Relaxed structures from a DFT study of these cases:
- solid Mn(hfac)2(C3H6O)2 (C3H6O has SMILES CC(C)=O); molecular crystal, an ordered model of a disordered crystal
- gaseous Mn(hfac)2(C3H6O)2 (C3H6O has SMILES CC(C)=O); an ordered model of a disordered crystal

They can include metastable forms, forms that only their symmetry keeps from distorting, and reference structures, such as a clean host or a free molecule. Many lattices were held, and may come from another functional.

The crystal (MnC16H14O6F12, net moment 10 μB), relaxed in rev-vdW-DF2 with the lattice free:
{"group": "Cc", "cell": {"a": 19.852, "b": 13.034, "c": 8.61, "beta": 103.94}, "sites": [["C", "4a", 0.0333, 0.338, 0.4805], ["C", "4a", 0.0819, 0.162, 0.453], ["C", "4a", 0.0945, 0.2678, 0.4698], ["C", "4a", 0.1192, 0.0238, 0.9566], ["C", "4a", 0.1352, 0.0916, 0.4517], ["C", "4a", 0.1682, 0.3322, 0.9541], ["C", "4a", 0.1806, 0.4538, 0.1928], ["C", "4a", 0.1908, 0.3491, 0.1312], ["C", "4a", 0.3067, 0.1571, 0.839], ["C", "4a", 0.3156, 0.0517, 0.779], ["C", "4a", 0.3271, 0.1744, 0.016], ["C", "4a", 0.3666, 0.4086, 0.5569], ["C", "4a", 0.3899, 0.48, 0.0992], ["C", "4a", 0.4022, 0.2333, 0.5116], ["C", "4a", 0.4183, 0.3346, 0.5614], ["C", "4a", 0.4618, 0.1567, 0.5187], ["F", "4a", 0.0257, 0.3063, 0.0953], ["F", "4a", 0.0324, 0.3535, 0.6368], ["F", "4a", 0.0389, 0.4314, 0.4153], ["F", "4a", 0.0558, 0.0448, 0.9827], ["F", "4a", 0.1221, 0.07, 0.8152], ["F", "4a", 0.1673, 0.071, 0.0743], ["F", "4a", 0.3465, 0.4305, 0.1744], ["F", "4a", 0.389, 0.4259, 0.9615], ["F", "4a", 0.4511, 0.0686, 0.5947], ["F", "4a", 0.4554, 0.4721, 0.1935], ["F", "4a", 0.4653, 0.1302, 0.3677], ["F", "4a", 0.4701, 0.2019, 0.9054], ["H", "4a", 0.03, 0.1334, 0.4495], ["H", "4a", 0.1243, 0.3819, 0.8991], ["H", "4a", 0.1252, 0.4612, 0.1938], ["H", "4a", 0.1556, 0.2513, 0.9261], ["H", "4a", 0.1912, 0.4865, 0.6114], ["H", "4a", 0.212, 0.3529, 0.9013], ["H", "4a", 0.2126, 0.4648, 0.3145], ["H", "4a", 0.2817, 0.1579, 0.0653], ["H", "4a", 0.2898, 0.0047, 0.3411], ["H", "4a", 0.2952, 0.0457, 0.6493], ["H", "4a", 0.3416, 0.2547, 0.0436], ["H", "4a", 0.3691, 0.1225, 0.0754], ["H", "4a", 0.3713, 0.0319, 0.8118], ["H", "4a", 0.4725, 0.3565, 0.6043], ["Mn", "4a", 0.2491, 0.2532, 0.4866], ["O", "4a", 0.1515, 0.3151, 0.4858], ["O", "4a", 0.1975, 0.1101, 0.4481], ["O", "4a", 0.2171, 0.2776, 0.2212], ["O", "4a", 0.2823, 0.2293, 0.7474], ["O", "4a", 0.3013, 0.3967, 0.5157], ["O", "4a", 0.3428, 0.1941, 0.4552]]}

A free molecule (16 C, 12 F, 14 H, 1 Mn and 6 O atoms, net moment 5 μB), relaxed in rev-vdW-DF2:
49
pbc="F F F"
H -3.29 -2.813 -1.218
H 3.307 2.811 1.242
H -1.479 -0.139 2.871
H -2.165 1.076 4.029
H -0.42 0.788 3.969
H -0.72 3.517 3.711
H -2.355 3.531 3.044
H -0.983 4.041 2.002
H 1.621 0.119 -2.833
H 2.226 -1.118 -4.012
H 0.508 -0.7 -3.963
H 0.505 -3.432 -3.737
H 2.159 -3.614 -3.144
H 0.79 -4.025 -2.055
F -1.251 -4.23 1.397
F -3.326 -4.221 0.674
F -2.787 -3.086 2.475
F -1.913 -1.476 -4.015
F -3.957 -1.785 -3.262
F -3.193 0.251 -3.552
F 2.036 1.279 4.037
F 4.03 1.733 3.229
F 3.371 -0.351 3.41
F 1.191 4.298 -1.252
F 3.286 4.287 -0.593
F 2.708 3.228 -2.428
O -0.849 1.684 1.155
O 0.87 -1.685 -1.157
O -1.186 -1.417 0.964
O -1.491 -0.01 -1.475
O 1.537 -0.014 1.444
O 1.191 1.458 -0.955
C -2.592 -2.057 -0.868
C 2.61 2.06 0.881
C -1.143 1.923 2.336
C 1.126 -1.922 -2.348
C -2.009 -2.2 0.399
C -2.271 -0.981 -1.71
C 2.321 0.951 1.691
C 2.004 2.237 -0.37
C -1.333 0.836 3.35
C -1.298 3.346 2.789
C 1.407 -0.831 -3.336
C 1.136 -3.34 -2.838
C -2.354 -3.447 1.235
C -2.859 -0.991 -3.136
C 2.962 0.899 3.092
C 2.309 3.524 -1.16
Mn 0.015 0.004 -0.007

A free molecule (16 C, 12 F, 14 H, 1 Mn and 6 O atoms, net moment 5 μB), relaxed in rev-vdW-DF2:
49
pbc="F F F"
H -3.789 -2.124 -1.163
H 3.402 2.602 1.363
H -1.147 3.864 1.984
H -0.286 3.35 3.475
H -2.049 3.249 3.428
H -0.959 0.902 4.286
H -0.7 -0.292 2.951
H -2.314 0.382 3.262
H 1.479 0.01 -2.958
H 2.111 -1.177 -4.174
H 0.365 -0.963 -3.948
H 2.677 -3.525 -3.064
H 1.361 -4.181 -2.034
H 1.063 -3.708 -3.754
F -2.13 -3.982 1.577
F -4.09 -3.489 0.72
F -3.317 -2.337 2.425
F -2.252 -0.962 -4.138
F -4.243 -1.063 -3.21
F -3.209 0.864 -3.376
F 3.962 1.477 3.412
F 3.087 -0.52 3.643
F 1.851 1.263 4
F 1.442 4.092 -1.251
F 3.501 4.085 -0.482
F 3.023 3.037 -2.353
O -0.729 1.545 1.106
O 0.97 -1.842 -1.211
O -1.172 -1.492 0.808
O -1.271 0.017 -1.631
O 1.621 -0.225 1.407
O 1.449 1.243 -0.979
C -2.862 -1.626 -0.893
C 2.741 1.847 0.945
C -1.009 1.741 2.299
C 1.282 -2.061 -2.39
C -2.253 -1.944 0.33
C -2.318 -0.68 -1.774
C 2.374 0.745 1.732
C 2.222 2.028 -0.344
C -1.143 3.144 2.81
C -1.233 0.614 3.262
C 1.336 -0.974 -3.421
C 1.602 -3.462 -2.825
C -2.959 -2.954 1.259
C -3.028 -0.455 -3.126
C 2.842 0.732 3.198
C 2.557 3.321 -1.105
Mn 0.142 -0.113 -0.077
